Computed values

Q: What does r2SCAN meta-GGA give for Rb10SrSn12 (space group I-43m) (at 300 K)?
A: The lattice thermal conductivity is 0.43 W/(m K), the isotopically pure lattice thermal conductivity is 0.44 W/(m K), the lattice thermal conductivity in 100 nm grains is 0.34 W/(m K), the lattice thermal diffusivity is 0.44 mm²/s, the isochoric heat capacity is 0.97 MJ/(m³ K) and the heat capacity weighted anharmonic linewidth percent of frequency is 4.5.

Task: estimate the r2SCAN+SOC result for mobile electrons in metamunirite (NaVO3) (remark: The electrons are so heavy that they may hop rather than move in bands, which the calculation assumes).
Answer: Seebeck coefficient at 600 K (doping 1e+18 per cm³) -855 μV/K, Seebeck coefficient at 600 K (doping 1e+19 per cm³) -656 μV/K, Seebeck coefficient at 600 K (doping 1e+20 per cm³) -458 μV/K and Seebeck coefficient at 600 K (doping 1e+21 per cm³) -259 μV/K

Q: What does HSE06+SOC give for electrons in Zn2TeSe (space group R3m)?
A: The Seebeck coefficient at 600 K (doping 1e+18 per cm³) is -336 μV/K, the Seebeck coefficient at 600 K (doping 1e+19 per cm³) is -156 μV/K and the Seebeck coefficient at 600 K (doping 1e+20 per cm³) is -49 μV/K.

Q: What does r2SCAN+rVV10 give for CdInSbS (space group R3m) (at 600 K)?
A: The frequency below which heat is carried in 100 nm grains (50%) is 37 cm-1 and the frequency below which heat is carried in 100 nm grains (90%) is 77 cm-1.

Q: What does r2SCAN+U give for Mg(VO)2(PO4)2 (space group C2/m)?
A: The mean phonon frequency (Mg) is 332 cm-1, the mean phonon frequency (V) is 338 cm-1, the mean phonon frequency (P) is 642 cm-1 and the mean phonon frequency (O) is 516 cm-1.

Task: estimate the PBEsol+SOC result for W3Mo (space group Immm).
Answer: highest phonon energy 33 meV

Q: What does r2SCAN meta-GGA give for YRh3Si2 (space group Imma)?
A: The plasma energy is 2.7 eV, the root mean square Fermi speed is 0.54 ×10⁶ m/s, the states of both spins at Fermi level is 0.15 per eV per atom, the electron phonon coupling lambda is 0.16, the transport electron phonon coupling is 0.16 and the phonon energy below which half of the transport coupling lies is 14 meV.

Task: estimate the r2SCAN meta-GGA result for AgScW2O8 (space group C2/c).
Answer: isochoric specific heat at 298 K 0.347 J/(g K)